First-principles data

## hexagonal ordered InGa0.5Al0.5O3 (space group P-6m2)
vdW-DF-C09 results
hole effective mass (harmonic mean over directions): 1.711 m_e

## orthorhombic ordered Ba0.5Sr0.5ZrO3 (space group Amm2)
PBEsol results
d_max from Sr to its first coordination shell: 3.195 Å